| compound | symmetry | theory | result |
|---|---|---|---|
| Y2Zr3Si4 | P21/c | r²SCAN | orbital-resolved DOS at E_F for Y 4d (eV⁻¹ per Y atom) 0.71; orbital-resolved DOS at E_F for Zr 4d (eV⁻¹ per Zr atom) 1.06; orbital-resolved DOS at E_F for Si 3p (eV⁻¹ per Si atom) 0.12 |
| ThCr2Si2-type SrCo2P2 | I4/mmm | r²SCAN | orbital-resolved DOS at E_F for Sr 4d (eV⁻¹ per Sr atom) 0.32; orbital-resolved DOS at E_F for Co 3d (eV⁻¹ per Co atom) 0.60; orbital-resolved DOS at E_F for P 3p (eV⁻¹ per P atom) 0.31 |
| Ag5CuMg2 | Pbam | r²SCAN | orbital-resolved DOS at E_F for Cu 3d (eV⁻¹ per Cu atom) 0.083; orbital-resolved DOS at E_F for Ag 4d (eV⁻¹ per Ag atom) 0.040 |
| Al4Ga3Ag2 | C2/m | r²SCAN | orbital-resolved DOS at E_F for Ag 4d (eV⁻¹ per Ag atom) 0.067; orbital-resolved DOS at E_F for Ga 4s (eV⁻¹ per Ga atom) 0.12; orbital-resolved DOS at E_F for Ga 4p (eV⁻¹ per Ga atom) 0.27; orbital-resolved DOS at E_F for Al 3p (eV⁻¹ per Al atom) 0.22 |
| Al14W | P42/mnm | r²SCAN | orbital-resolved DOS at E_F for W 5d (eV⁻¹ per W atom) 0.95; orbital-resolved DOS at E_F for Al 3p (eV⁻¹ per Al atom) 0.25 |
| Zn9Ag2Mg | P6/mmm | r²SCAN | orbital-resolved DOS at E_F for Ag 4d (eV⁻¹ per Ag atom) 0.026; orbital-resolved DOS at E_F for Zn 3d (eV⁻¹ per Zn atom) 0.004 |
| GaFe7 | I4/mmm | r²SCAN | orbital-resolved DOS at E_F for Fe 3d (eV⁻¹ per Fe atom) 0.50; orbital-resolved DOS at E_F for Ga 4s (eV⁻¹ per Ga atom) 0.044; orbital-resolved DOS at E_F for Ga 4p (eV⁻¹ per Ga atom) 0.23 |
| Mg5SrSi2 | Immm | r²SCAN | orbital-resolved DOS at E_F for Sr 4d (eV⁻¹ per Sr atom) 0.38; orbital-resolved DOS at E_F for Si 3p (eV⁻¹ per Si atom) 0.31 |
| SrCaRh2Si2 | P4mm | r²SCAN | orbital-resolved DOS at E_F for Sr 4d (eV⁻¹ per Sr atom) 0.64; orbital-resolved DOS at E_F for Ca 3d (eV⁻¹ per Ca atom) 0.46; orbital-resolved DOS at E_F for Rh 4d (eV⁻¹ per Rh atom) 0.25; orbital-resolved DOS at E_F for Si 3p (eV⁻¹ per Si atom) 0.29 |
| Ca2ScNi9 | R-3m | r²SCAN | orbital-resolved DOS at E_F for Ca 3d (eV⁻¹ per Ca atom) 0.18; orbital-resolved DOS at E_F for Sc 3d (eV⁻¹ per Sc atom) 0.33; orbital-resolved DOS at E_F for Ni 3d (eV⁻¹ per Ni atom) 0.65 |
| ScPrGe | I4/mmm | r²SCAN | orbital-resolved DOS at E_F for Pr 5d (eV⁻¹ per Pr atom) 0.47; orbital-resolved DOS at E_F for Sc 3d (eV⁻¹ per Sc atom) 0.77; orbital-resolved DOS at E_F for Ge 4s (eV⁻¹ per Ge atom) 0.004; orbital-resolved DOS at E_F for Ge 4p (eV⁻¹ per Ge atom) 0.094 |
| Ti2MoCo6Ni3 | R3m | r²SCAN | orbital-resolved DOS at E_F for Ti 3d (eV⁻¹ per Ti atom) 0.18; orbital-resolved DOS at E_F for Mo 4d (eV⁻¹ per Mo atom) 0.38; orbital-resolved DOS at E_F for Co 3d (eV⁻¹ per Co atom) 0.53; orbital-resolved DOS at E_F for Ni 3d (eV⁻¹ per Ni atom) 0.44 |
| Pd6Mn2V | Fmmm | r²SCAN | orbital-resolved DOS at E_F for V 3d (eV⁻¹ per V atom) 0.63; orbital-resolved DOS at E_F for Mn 3d (eV⁻¹ per Mn atom) 0.17; orbital-resolved DOS at E_F for Pd 4d (eV⁻¹ per Pd atom) 0.22 |
| Ga4CuRh3Sr2 | P-4m2 | r²SCAN | orbital-resolved DOS at E_F for Sr 4d (eV⁻¹ per Sr atom) 0.38; orbital-resolved DOS at E_F for Rh 4d (eV⁻¹ per Rh atom) 0.55; orbital-resolved DOS at E_F for Cu 3d (eV⁻¹ per Cu atom) 0.13; orbital-resolved DOS at E_F for Ga 4s (eV⁻¹ per Ga atom) 0.064; orbital-resolved DOS at E_F for Ga 4p (eV⁻¹ per Ga atom) 0.47 |
| CoNdSi2 | Cmcm | r²SCAN | orbital-resolved DOS at E_F for Nd 5d (eV⁻¹ per Nd atom) 0.50; orbital-resolved DOS at E_F for Co 3d (eV⁻¹ per Co atom) 0.78; orbital-resolved DOS at E_F for Si 3p (eV⁻¹ per Si atom) 0.21 |
| In2PdSrSi | I4mm | r²SCAN | orbital-resolved DOS at E_F for Sr 4d (eV⁻¹ per Sr atom) 0.29; orbital-resolved DOS at E_F for Pd 4d (eV⁻¹ per Pd atom) 0.20; orbital-resolved DOS at E_F for In 5s (eV⁻¹ per In atom) 0.098; orbital-resolved DOS at E_F for In 5p (eV⁻¹ per In atom) 0.27; orbital-resolved DOS at E_F for Si 3p (eV⁻¹ per Si atom) 0.43 |
| PdPt2Au8 | C2/m | r²SCAN | orbital-resolved DOS at E_F for Pd 4d (eV⁻¹ per Pd atom) 0.27; orbital-resolved DOS at E_F for Pt 5d (eV⁻¹ per Pt atom) 0.46; orbital-resolved DOS at E_F for Au 5d (eV⁻¹ per Au atom) 0.083 |
| ZnPt5Rh4 | P4/mmm | r²SCAN | orbital-resolved DOS at E_F for Rh 4d (eV⁻¹ per Rh atom) 1.68; orbital-resolved DOS at E_F for Pt 5d (eV⁻¹ per Pt atom) 1.03; orbital-resolved DOS at E_F for Zn 3d (eV⁻¹ per Zn atom) 0.015 |
| marcasite-type MnSb2 | Pnnm | r²SCAN | orbital-resolved DOS at E_F for Mn 3d (eV⁻¹ per Mn atom) 0.39; orbital-resolved DOS at E_F for Sb 5s (eV⁻¹ per Sb atom) 0.027; orbital-resolved DOS at E_F for Sb 5p (eV⁻¹ per Sb atom) 0.28 |
| Ca2LaInN | P4/mmm | r²SCAN+rVV10 | orbital-resolved DOS at E_F for Ca 3d (eV⁻¹ per Ca atom) 0.30; orbital-resolved DOS at E_F for La 5d (eV⁻¹ per La atom) 0.88; orbital-resolved DOS at E_F for La 4f (eV⁻¹ per La atom) 0.049; orbital-resolved DOS at E_F for In 5s (eV⁻¹ per In atom) 0.022; orbital-resolved DOS at E_F for In 5p (eV⁻¹ per In atom) 1.60; orbital-resolved DOS at E_F for N 2p (eV⁻¹ per N atom) 0.047 |
| Pd6CaGe4 | P-6m2 | r²SCAN | orbital-resolved DOS at E_F for Ca 3d (eV⁻¹ per Ca atom) 0.32; orbital-resolved DOS at E_F for Pd 4d (eV⁻¹ per Pd atom) 0.18; orbital-resolved DOS at E_F for Ge 4s (eV⁻¹ per Ge atom) 0.033; orbital-resolved DOS at E_F for Ge 4p (eV⁻¹ per Ge atom) 0.35 |
| SrAg2Au | Cmcm | r²SCAN | orbital-resolved DOS at E_F for Sr 4d (eV⁻¹ per Sr atom) 0.38; orbital-resolved DOS at E_F for Ag 4d (eV⁻¹ per Ag atom) 0.027; orbital-resolved DOS at E_F for Au 5d (eV⁻¹ per Au atom) 0.048 |
| AlAu2Cu2MgSc2 | P-4m2 | r²SCAN | orbital-resolved DOS at E_F for Sc 3d (eV⁻¹ per Sc atom) 0.99; orbital-resolved DOS at E_F for Cu 3d (eV⁻¹ per Cu atom) 0.13; orbital-resolved DOS at E_F for Au 5d (eV⁻¹ per Au atom) 0.091; orbital-resolved DOS at E_F for Al 3p (eV⁻¹ per Al atom) 0.48 |
| YRh2In2 | P21/m | r²SCAN | orbital-resolved DOS at E_F for Y 4d (eV⁻¹ per Y atom) 0.50; orbital-resolved DOS at E_F for Rh 4d (eV⁻¹ per Rh atom) 0.53; orbital-resolved DOS at E_F for In 5s (eV⁻¹ per In atom) 0.058; orbital-resolved DOS at E_F for In 5p (eV⁻¹ per In atom) 0.43 |
| Pd12HfMg3 | P4/mmm | r²SCAN | orbital-resolved DOS at E_F for Hf 5d (eV⁻¹ per Hf atom) 0.52; orbital-resolved DOS at E_F for Pd 4d (eV⁻¹ per Pd atom) 0.80 |
| IrCa2BaO5 | Immm | r²SCAN | orbital-resolved DOS at E_F for Ba 5d (eV⁻¹ per Ba atom) 0.035; orbital-resolved DOS at E_F for Ca 3d (eV⁻¹ per Ca atom) 0.019; orbital-resolved DOS at E_F for Ir 5d (eV⁻¹ per Ir atom) 1.08; orbital-resolved DOS at E_F for O 2p (eV⁻¹ per O atom) 0.13 |
| Ti3Zr3N | Fd-3m | r²SCAN | orbital-resolved DOS at E_F for Zr 4d (eV⁻¹ per Zr atom) 0.62; orbital-resolved DOS at E_F for Ti 3d (eV⁻¹ per Ti atom) 0.88; orbital-resolved DOS at E_F for N 2p (eV⁻¹ per N atom) 0.052 |
| Hf2SbSe6 | C2/m | r²SCAN+rVV10 | orbital-resolved DOS at E_F for Hf 5d (eV⁻¹ per Hf atom) 0.18; orbital-resolved DOS at E_F for Sb 5s (eV⁻¹ per Sb atom) 0.35; orbital-resolved DOS at E_F for Sb 5p (eV⁻¹ per Sb atom) 0.018; orbital-resolved DOS at E_F for Se 4p (eV⁻¹ per Se atom) 0.20 |
| In2MgCa2 | P4/mbm | r²SCAN | orbital-resolved DOS at E_F for Ca 3d (eV⁻¹ per Ca atom) 0.52; orbital-resolved DOS at E_F for In 5s (eV⁻¹ per In atom) 0.044; orbital-resolved DOS at E_F for In 5p (eV⁻¹ per In atom) 0.59 |
| In3Zn3La2 | Pmmm | r²SCAN | orbital-resolved DOS at E_F for La 5d (eV⁻¹ per La atom) 0.97; orbital-resolved DOS at E_F for La 4f (eV⁻¹ per La atom) 0.078; orbital-resolved DOS at E_F for Zn 3d (eV⁻¹ per Zn atom) 0.009; orbital-resolved DOS at E_F for In 5s (eV⁻¹ per In atom) 0.024; orbital-resolved DOS at E_F for In 5p (eV⁻¹ per In atom) 0.43 |
| Sn3Sr9N2 | P-3m1 | r²SCAN | orbital-resolved DOS at E_F for Sr 4d (eV⁻¹ per Sr atom) 0.31; orbital-resolved DOS at E_F for Sn 5s (eV⁻¹ per Sn atom) 0.004; orbital-resolved DOS at E_F for Sn 5p (eV⁻¹ per Sn atom) 1.10; orbital-resolved DOS at E_F for N 2p (eV⁻¹ per N atom) 0.12 |
| Mg4Pd2Ag3 | P-3m1 | r²SCAN | orbital-resolved DOS at E_F for Pd 4d (eV⁻¹ per Pd atom) 0.16; orbital-resolved DOS at E_F for Ag 4d (eV⁻¹ per Ag atom) 0.035 |